DFT results

formula & symmetry & system & functional & remark & result \\
\hline
tetragonal MgW$_{4}$Ir$_{5}$ & P4/mmm, #123 & point defect Mn$_{\mathrm{W}}$ (site 1 of 2), 1 out of 16 & GGA-PBEsol & - & density of states within about 0.4 eV of the Fermi level 0.590 states/eV per atom; spin polarisation near the Fermi level -0.86 %; largest spin moment on one atom 1.704 μB \\
Ti2Ru3RhAl2 & Pmm2 & neutral Ti-on-Ru antisite (next to 2 Al and 6 Ti), 32-atom cell & GGA-PBEsol & - & density of states within about 0.4 eV of the Fermi level 0.438 states/eV per atom \\
B2 PdCu & - & point defect Sn$_{\mathrm{Cu}}$, 1 out of 16 & GGA-PBEsol & - & density of states within about 0.4 eV of the Fermi level 0.650 states/eV per atom \\
trigonal In$_{3}$AlN$_{3}$As & P3m1, #156 & point defect S$_{\mathrm{As}}$, 1 out of 4 & optB86b-vdW & - & density of states within about 0.4 eV of the Fermi level 0.055 states/eV per atom \\
orthorhombic Sc$_{5}$AsSe$_{4}$ & Immm, #71 & neutral point defect V$_{\mathrm{Se}}$ (site 1 of 2), 30-site supercell & r²SCAN & - & density of states within about 0.4 eV of the Fermi level 0.560 states/eV per atom \\
L12 Fe3Ga & Pm-3m & W substituting for Fe, 1 in 24 & LDA & - & density of states within about 0.4 eV of the Fermi level 0.852 states/eV per atom; spin polarisation near the Fermi level -25.38 %; net spin moment of the cell 48.32 μB; largest spin moment on one atom 2.274 μB \\
Mg4Ag3 & R-3 & neutral Mg-on-Ag antisite, 28-atom cell & TM & doubtful & density of states within about 0.4 eV of the Fermi level 0.322 states/eV per atom \\
rhombohedral Ca$_{2}$Rh$_{3}$As & R-3m, #166 & neutral point defect B$_{\mathrm{i}}$, 24-site supercell & AM05 & - & density of states within about 0.4 eV of the Fermi level 0.515 states/eV per atom \\
monoclinic CaAg$_{6}$Al$_{6}$ & C2/m, #12 & neutral point defect V$_{\mathrm{Ag}}$ (site 2 of 3), 26-site supercell & LDA & - & density of states within about 0.4 eV of the Fermi level 0.306 states/eV per atom \\
tetragonal LaMn$_{2}$BSi$_{2}$ & P4/mmm, #123 & point defect Ga$_{\mathrm{B}}$, 1 out of 4 & MVS & doubtful: the result may owe much to the strain of another method's geometry & density of states within about 0.4 eV of the Fermi level 0.367 states/eV per atom; spin polarisation near the Fermi level -21.85 %; net spin moment of the cell 22.28 μB; largest spin moment on one atom 3.285 μB \\
Sn3Si5C6Ge2 & P1 & P substituting for C (site 4 of 6), 1 in 12 & LDA & doubtful: the cells may differ in a second way, such as a distortion that only some of them made, so their differences needn't come from the stated change & density of states within about 0.4 eV of the Fermi level 0.177 states/eV per atom \\
orthorhombic Y$_{3}$Cu$_{4}$Si$_{3}$Ge & Imm2, #44 & - & GGA-PBEsol & - & density of states within about 0.4 eV of the Fermi level 0.242 states/eV per atom; energy of mixing from Y3Cu4Si4 and Y3Cu4Ge4 in the Immm structure -3.078 meV/atom \\
tetragonal V$_{7}$Rh & I4/mmm, #139 & point defect Zr$_{\mathrm{V}}$ (next to 1 Rh and 13 V), 1 out of 28 & r²SCAN+rVV10 & - & density of states within about 0.4 eV of the Fermi level 1.002 states/eV per atom \\
tetragonal MgRu$_{2}$Ge$_{2}$ & I4/mmm, #139 & point defect Os$_{\mathrm{Ru}}$, 1 out of 10 & r²SCAN & - & density of states within about 0.4 eV of the Fermi level 0.342 states/eV per atom \\
PdCu5 & Cmmm & Cd substituting for Cu (site 1 of 3), 1 in 30 & GGA-PBEsol & - & density of states within about 0.4 eV of the Fermi level 0.308 states/eV per atom \\
orthorhombic PtSnTe & Pca2$_{1}$, #29 & - & HSE12 & - & density of states within about 0.4 eV of the Fermi level 0.052 states/eV per atom \\
cubic LaScZn$_{4}$ & F-43m, #216 & - & r²SCAN & - & density of states within about 0.4 eV of the Fermi level 0.610 states/eV per atom \\
triclinic Ag$_{4}$Al$_{7}$ & P1, #1 & neutral point defect N$_{\mathrm{i}}$, 33-site supercell & HSE & - & density of states within about 0.4 eV of the Fermi level 0.261 states/eV per atom \\
orthorhombic SrRh$_{2}$SiGe & Cmme, #67 & point defect Al$_{\mathrm{Si}}$, 1 out of 6 & r²SCAN & - & density of states within about 0.4 eV of the Fermi level 0.442 states/eV per atom \\
Ag7In2Ga2Sn & Cmmm & Cd substituting for Ag (next to 8 Ag and 4 Sn), 1 in 14 & BEEF-vdW & - & density of states within about 0.4 eV of the Fermi level 0.318 states/eV per atom \\
BaIr2Sn2 & Cmme & Ga substituting for Sn (4-fold site), 1 in 12 & r²SCAN-L & - & density of states within about 0.4 eV of the Fermi level 0.571 states/eV per atom \\
tetragonal Co$_{2}$Al$_{3}$ & I4/mmm, #139 & point defect Zn$_{\mathrm{Co}}$, 1 out of 10 & GGA-PBEsol & - & density of states within about 0.4 eV of the Fermi level 0.435 states/eV per atom; spin polarisation near the Fermi level -7.47 %; net spin moment of the cell 3.845 μB; largest spin moment on one atom 0.622 μB \\
B2 TiRu & - & - & LDA & - & density of states within about 0.4 eV of the Fermi level 0.313 states/eV per atom \\
hexagonal Zr$_{4}$GaSnN$_{2}$ & P-6m2, #187 & neutral point defect Zr$_{\mathrm{Ga}}$, 32-site supercell & r²SCAN+SOC & - & density of states within about 0.4 eV of the Fermi level 0.445 states/eV per atom \\